1. CaLaMgTaO6 (space group P21, No. 4), (111) face: r2SCAN meta-GGA surface energy 1.4 J/m2
2. W2AlSi3 (space group P4mm, No. 99): r2SCAN meta-GGA shear modulus 158 GPa, Young's modulus 381 GPa
3. RbCuBr2 (space group Cmcm, No. 63), (150) face: r²SCAN+rVV10 surface energy 0.2 J/m2
4. Sr3CrO6 (space group Cmc21, No. 36): r²SCAN, of the electrons alone, at long wavelengths birefringence 0.248, refractive index 2.174
5. O3-NaTiO2 (space group R-3m, No. 166): r2SCAN meta-GGA ratio of the second-greatest to the greatest of the three principal plasma energies 1, share of sunlight that a flat surface absorbs 67 %, transmittance of daylight through a film 10 nm thick 98 %, plasmonic quality −ε1/ε2 at 633 nm 0.00, reflectance at 633 nm 28 %, contrast of the reflectance between polarisations at 633 nm 28 points
6. Sc2OSe2 (space group Pnma, No. 62): HSE06 hybrid DFT net moment 0.0 μB/atom
7. PdIr2F9 (space group P-1): r2SCAN meta-GGA net moment 0.0 μB/atom
8. Sm-type elemental terbium: optB86b-vdW energy of formation 0.0 eV/atom